DFT results

alpha-Al₂O₃ in #167, point defect Ag_{Al}, spin-1/2 center with charge +1 and roughly C1 symmetry
functional: r²SCAN on HSE06 geometries
summed spin population Σρ(Ag): 0.34 electrons
summed spin population Σρ(Al): 0.00 electrons
summed spin population Σρ(O): 0.66 electrons